1. monoclinic HfO2 (space group No. 14), defect pair of substitutional carbon on the oxygen site and an oxygen-site vacancy, net charge +4, O site (CN = 4) + O site (CN = 3), symmetry C1: DFT (r2SCAN) average C–O bond length over 2 bonds to the defect C 1.502 angstrom, total spin moment m_spin 0 Bohr magnetons